Calculated properties

| crystal | symmetry | system | theory | result |
|---|---|---|---|---|
| Rb₂InBiI₆ | #146 | - | MACE-MPA-0 (machine-learned potential) | elastic modulus C44 5.85 GPa; VRH Poisson's ratio 0.355; isotropic aggregate VP 2.032 km s⁻¹; polycrystalline shear wave velocity 0.963 km s⁻¹; Debye temperature derived from elastic moduli 87.05 K |
| Ti3Co2Ni | C2/c | -0.75% uniaxial strain along [001] | DFT-r2SCAN | theoretical band gap 0.0 eV |